Task: estimate the vdW-DF-cx result for Hf2Fe7 in C2/m.
Answer: density of states within about 0.4 eV of the Fermi energy 0.962 states/eV per atom, spin polarization near E_F -22.16 % and maximum local spin moment 2.279 μ_B

Task: estimate the BEEF-vdW result for Ti2TaGe6 in C222.
Answer: density of states within about 0.4 eV of the Fermi energy 0.358 states/eV per atom

Q: What does r2SCAN+rVV10 give for Fe11Co2Pt2Ni in Pmm2?
A: The density of states within about 0.4 eV of the Fermi energy is 0.626 states/eV per atom, the spin polarization near E_F is -56.87 % and the maximum local spin moment is 3.149 μ_B.

Q: What does PBEsol give for TiNb3MoNi in I4/mmm?
A: The density of states within about 0.4 eV of the Fermi energy is 0.975 states/eV per atom and the maximum zone-centre vibrational frequency of the computational cell is 258.4 cm-1.

Q: What does HSE06 give for the V_{Sc}^{×} defect in Sc2SbBi in R-3m (28-atom host supercell)?
A: The density of states within about 0.4 eV of the Fermi energy is 0.239 states/eV per atom.

Q: What does LAK give for palladium in Fm-3m?
A: The density of states within about 0.4 eV of the Fermi energy is 1.893 states/eV per atom.

Task: estimate the PBEsol result for HfVO4 in P21/c.
Answer: density of states within about 0.4 eV of the Fermi energy 0.359 states/eV per atom, spin polarization near E_F 99.43 %, Hill shear modulus 50.76 GPa, E_VRH 141.3 GPa, maximum local spin moment 0.857 μ_B and Hill-averaged Poisson ratio 0.392

Task: estimate the TASK result for TiTaMoRh in F-43m.
Answer: density of states within about 0.4 eV of the Fermi energy 0.454 states/eV per atom

Task: estimate the HSE06 result for the Si_{C} defect (site 2 of 2) in Zr5C4N in C2/m (substituted fraction x = 1/12).
Answer: density of states within about 0.4 eV of the Fermi energy 0.146 states/eV per atom

Task: estimate the PBEsol result for Zr5Se2S2 in C2/m.
Answer: density of states within about 0.4 eV of the Fermi energy 0.636 states/eV per atom and mixing energy relative to Zr5Se4 and Zr5S4 in the I4/m structure -3.282 meV/atom

Q: What does OFR2 give for Pd substituting for As in Cu3AsSe4 in I-42m (1 in 4)?
A: The density of states within about 0.4 eV of the Fermi energy is 0.467 states/eV per atom.

Task: estimate the vdW-DF3-opt1 result for the Hf_{i}^{×} defect in Hf2TaS5Te in P3m1 (36-atom host supercell).
Answer: density of states within about 0.4 eV of the Fermi energy 0.311 states/eV per atom

Task: estimate the MGGAC result for TaNb9C5 in P3m1.
Answer: density of states within about 0.4 eV of the Fermi energy 0.333 states/eV per atom

Task: estimate the r²SCAN result for Ti2Sn in P63/mmc.
Answer: density of states within about 0.4 eV of the Fermi energy 0.774 states/eV per atom

Task: estimate the PBEsol result for the Mg_{Ni} defect in nickel monosilicide in Pmmn (substituted fraction x = 1/16).
Answer: density of states within about 0.4 eV of the Fermi energy 0.344 states/eV per atom

Q: What does r²SCAN give for MnTi3C2As2 in P3m1?
A: The density of states within about 0.4 eV of the Fermi energy is 0.423 states/eV per atom, the spin polarization near E_F is -11.66 % and the maximum local spin moment is 2.435 μ_B.

Task: estimate the PBEsol result for the Al_{Zn} defect in Cu4Zn3 in R-3 (with 16.7% aluminum).
Answer: density of states within about 0.4 eV of the Fermi energy 0.253 states/eV per atom

Q: What does HSE06 give for the Cd_{Au} defect (8-fold site) in Zr4NbAu3 in P4/mmm (substituted fraction x = 1/12)?
A: The density of states within about 0.4 eV of the Fermi energy is 0.898 states/eV per atom.

Q: What does HSE12s give for the Os_{Fe} defect in ScMnFe4 in F-43m (substituted fraction x = 1/16) (remark: doubtful: the run may have ended in a false, metastable or unconverged electronic or spin state)?
A: The density of states within about 0.4 eV of the Fermi energy is 0.536 states/eV per atom, the spin polarization near E_F is -34.88 %, the net spin magnetic moment per cell is 61.71 μ_B and the maximum local spin moment is 4.497 μ_B.

Q: What does EV93 give for ZrBi in P4/nmm?
A: The density of states within about 0.4 eV of the Fermi energy is 0.593 states/eV per atom.

Task: estimate the r²SCAN result for the Cd_{Cu} defect in AgCu2I4 in P-42m (substituted fraction x = 1/8).
Answer: density of states within about 0.4 eV of the Fermi energy 0.706 states/eV per atom

Q: What does r²SCAN give for ZrMn6AlIn5 in P-6m2?
A: The density of states within about 0.4 eV of the Fermi energy is 0.548 states/eV per atom, the spin polarization near E_F is -33.66 % and the maximum local spin moment is 3.752 μ_B.

Task: estimate the HSE06 result for the V_{Nb}^{×} defect in Ta2Nb in I4/mmm (27-atom host supercell).
Answer: density of states within about 0.4 eV of the Fermi energy 1.082 states/eV per atom

Task: estimate the PBEsol result for a neutral Hf-on-Zr antisite (site 1 of 2) in Hf3Zr2C3N2 in P1 (30-atom cell).
Answer: density of states within about 0.4 eV of the Fermi energy 0.221 states/eV per atom

Q: What does r²SCAN give for the Hf_{Zr} defect in ZrMoSi4C6 in Pmm2 (substituted fraction x = 1/4)?
A: The density of states within about 0.4 eV of the Fermi energy is 0.178 states/eV per atom.

Q: What does mBEEF give for AlB2-type hafnium diboride?
A: The density of states within about 0.4 eV of the Fermi energy is 0.089 states/eV per atom.

Task: estimate the HSE06 result for the O_{i}^{×} defect in Cu2AsO4 in I41/amd (28-atom host supercell).
Answer: density of states within about 0.4 eV of the Fermi energy 0.144 states/eV per atom, spin polarization near E_F -98.79 %, net spin magnetic moment per cell 6 μ_B and maximum local spin moment 0.695 μ_B

Q: What does r²SCAN give for Ni substituting for Pd in HfPdCu in P4/nmm (1 in 8)?
A: The density of states within about 0.4 eV of the Fermi energy is 0.315 states/eV per atom.

Q: What does r²SCAN give for the Ni_{Zn} defect (8-fold site) in Ca5Zn3 in Fmmm (substituted fraction x = 1/12)?
A: The density of states within about 0.4 eV of the Fermi energy is 0.783 states/eV per atom.

Task: estimate the PBEsol result for Y substituting for Sn in alpha-SnO in P4/nmm (1 in 16).
Answer: density of states within about 0.4 eV of the Fermi energy 0.111 states/eV per atom

Q: What does PBEsol give for La substituting for Y (15-fold site) in Y5AgZn2 in Fmmm (1 in 20)?
A: The density of states within about 0.4 eV of the Fermi energy is 1.163 states/eV per atom.

Task: estimate the HSE06 result for As substituting for Pd in PdNiGe in P4/nmm (1 in 8).
Answer: density of states within about 0.4 eV of the Fermi energy 0.229 states/eV per atom